First-principles data

formula & space group & case & functional & remark & result \\
\hline
non-crystalline Ta$_2$O$_5$ with 4.7 surface OH groups per square nanometer & - & reaction O-H* + MoO2Cl2 → O-MoO2Cl* + HCl at a full inhibitor layer of butanethiol (bound by BuSH + OH* → C4H9S* + H2O; 3.1 per nm²), in-plane cell area 1.27 nm², pressure of the gas 10 Pa & transition-state theory on HSE06-D3(BJ)//r2SCAN+rVV10 & not checked against measurements; one patch of a glass that a learned potential made; the slab has a lower form; with estimated vibrations & log10(k/s⁻¹) from the adsorbed state at 400 °C 5.4 \\
disordered RuO2 layer on Ru(0001), with 3.8 OH per nm² (a model of ruthenium's native oxide) & - & reaction MoCl5 → MoCl4* + Cl* at a full inhibitor layer of acetic acid (bound by AcOH + OH* → C2H3O2* + H2O; 3.8 per nm²), 1.57 nm² cell, gas at 10 Pa & transition-state theory on r2SCAN+rVV10 & not checked against measurements; its electronic state is in doubt; one patch of a glass that a learned potential made; other bonds change too; with estimated vibrations & common logarithm of the rate coefficient for the reverse process (per second) at 400 °C 8.6; log10 of the gross forward rate per site in s⁻¹ at 400 °C, not corrected for the reverse reaction 4.1 \\
Ti at the coincidence interface of Cu(111) with N-terminated TiN(111) & - & substituting on the most compressed Cu site, one solute atom per 0.66 nm², matched at 4:3 surface cells, rotated by 30°, TiN strained by -2.4% and -2.4% & r²SCAN & not checked against measurements; an idealized interface, with no sites tried inside the TiN; the two sides sheared, so it depends on the coverage & E$_{seg}$ vs. substitutional solute in bulk Cu (E$_{seg}$ < 0: segregation favored) -0.11 eV \\
coherent, periodic (001) multilayer of perovskite-phase SrTiO$_3$ and SrHfO$_3$ & - & period of 1 + 1 cation planes, relaxed to zero stress, Pc symmetry & HSE06 on r2SCAN+rVV10 geometries & not checked against measurements; its symmetry isn't settled & computed VBM–CBM gap 4.02 eV \\
titanium disilicide & Fddd & P randomly substituted for Si, 2.9 defects per 100 lattice sites, i.e. 4% of the Si sublattice, static lattice, directionally averaged & LDA + Kubo-Greenwood on PBEsol geometries & not checked against measurements; the extrapolation to zero broadening is over 20% unsure; may be somewhat high, as the method gives the perfect crystal a resistivity too & residual resistivity ρ$_0$ 5.4 μΩ cm; residual resistivity per unit defect concentration 1.9 μΩ cm per % of sites \\
amorphous Al2O3 with 7.2 OH per nm² & - & reaction O-[C4H12NSi]* + Mo(NtBu)2(NMe2)2 → O-Mo(NtBu)2(NMe2)* + [C4H12NSi]NMe2 (Mo(NtBu)2(NMe2)2 = bis(tert-butylimido)bis(dimethylamido)molybdenum) at a full inhibitor layer of bis(dimethylamino)dimethylsilane (bound by SiMe2(NMe2)2 + H* → SiC4H12N* + C2H7N; 1.8 per nm²), 1.11 nm² cell, gas at 10 Pa & transition-state theory on ωB97M-V//r2SCAN+rVV10 & not checked against measurements; a higher saddle may lie on the way; an unconfirmed saddle; crowded by its periodic images; one patch of a glass that a learned potential made; the slab has a lower form; with estimated vibrations & log10(k/s⁻¹) from the adsorbed state at 250 °C -21.5 \\
gas-phase negative ion formation via e⁻ + GaOBr → GaBr + O⁻ & - & - & CCSD(T)//ωB97X-D3(BJ) & not checked against measurements & thermochemical threshold at 0 K 1.82 eV \\
melt-quenched amorphous InGaZnO$_4$ (quench rate 3 K/ps) & - & Ga atom (neighbours O at 1.82, 1.83 and 1.89 Å; H at 1.63 Å; nearest metal Ga at 3.11 Å; 1.63 Å from the defect) at an O vacancy holding one H (charge +1; as H on metal; the missing O was bonded to 1 Ga and 3 Zn; nearest metals Ga at 1.8 Å, Zn at 1.9 Å, Zn at 2.9 Å, Zn at 3.1 Å and Ga at 3.3 Å) & LAK ΔSCF on r2SCAN geometries & not checked against measurements; a learned potential made the glass; includes a lasting rearrangement of the glass; without the cell's charged background, about 0.2 eV higher per unit of positive charge & E$_B$(Ga 2p) − ⟨E$_B$(Ga 2p, defect-free film)⟩ -0.09 eV \\
zircon (ZrSiO$_4$) & - & $\mathrm{N_{O}}$ defect, charge -1, atom: O with 1 Si at 1.64 Å and 2 Zr at 2.08 to 2.32 Å, 2.5 Å from the defect & r²SCAN & - & ground-state Bader charge of O -1.48 e; defect-induced change in the Bader charge on oxygen 0.00 e \\
tetragonal (P42/nmc) Hf$_{0.5}$Zr$_{0.5}$O$_2$ co-doped with Y on 6.25% and Gd on 6.25% of the cation sites, with compensating vacancies on 3.12% of the O sites & - & 0 GPa, Hf$_{14}$Zr$_{14}$Y$_2$Gd$_2$O$_{62}$ quasirandom supercell, single configuration & r²SCAN & the same calculation in r2SCAN+rVV10 missed its lab check; the tetragonal cell is distorted, and is tetragonal only on average; nearer to cubic than to tetragonal & relative energy (polar Pca2_1 phase = 0) -19.4 meV per formula unit \\
reactant complex of the gas-phase reaction MoH2Cp2 + SiCl(OSiH3)3 → MoH2CpCl + Si(OSiH3)3(cyclo[CHCHCHCHCH]) & - & singlet; second reactant: a molecular model of a chloride; surface modeled: silica & PBE0-D3(BJ)//ωB97X-D3(BJ) & not checked against measurements & enthalpy change from the free reactants at 298 K -33.8 kJ/mol \\
amorphous In-Ga-Zn oxide (In:Ga:Zn = 4:2:3) & - & In atom (bonded to 5 O; 3.26 Å from the defect) at an O vacancy holding two H (charge +2; as one H on metal and a hydroxyl; the missing O was bonded to 4 In; nearest metals In at 2.1 Å, In at 2.3 Å, In at 2.6 Å, In at 2.6 Å and In at 3.3 Å) & r²SCAN & not checked against measurements; a learned potential made the glass; without the cell's charged background, about 0.2 eV higher per unit of positive charge; with the core hole its sign may differ & initial-state ΔBE(In 1s) vs. the In mean in the defect-free film 0.10 eV; initial-state ΔBE(In 1s) vs. the same atom without the defect 0.19 eV \\